H migration in bulk Rh was studied in RPBE+D4 (remark: the same calculation in r2SCAN missed its lab check), where its migration energy of the H interstitial equals 0.50 eV.